Calculated properties

formula & case & method & remark & ¹⁷O NMR quadrupolar coupling parameter C_Q [MHz] & η (EFG) \\
\hline
InGaZnO₄ with an amorphous structure & O atom (bonded to 1 In, 1 Ga and 1 Zn; 2.88 Å from the defect) at interstitial H (charge -1; as H on metal; nearest metals Ga at 1.6 Å, Zn at 1.8 Å, Ga at 2.9 Å, In at 3.0 Å and Ga at 3.2 Å) & r2SCAN & such values missed their lab check; a learned potential made the glass; usually not the lowest form at this charge; the sign means little, as η is near 1 & -3.77 & 0.93 \\